[harmonic transition-state theory on r2SCAN+rVV10//rev-vdW-DF2] reaction Ru(CH2CHCHCH2)(PhEt)* + O* → Ru(PhEt)* + CH2CHCHCH2O* on Ru(10-15) precovered with 5.9 O per nm², 1.69 nm² cell, PhEt: ethylbenzene (remark: the same calculation in rev-vdW-DF2 missed its lab check on clean surfaces' barriers; the layer rearranges into a higher form than its reference, and a lower one may exist; the search may have missed a lower arrangement of the layer; only an estimate, as no saddle converged; may be too fast, as any rise to the separated fragments isn't counted): log10 of the forward rate constant in s⁻¹ (200 °C, per site at unit coverages) = 6.7, log10 of the forward rate constant in s⁻¹ (300 °C, per site at unit coverages) = 7.8, log10 of the forward rate constant in s⁻¹ (400 °C, per site at unit coverages) = 8.6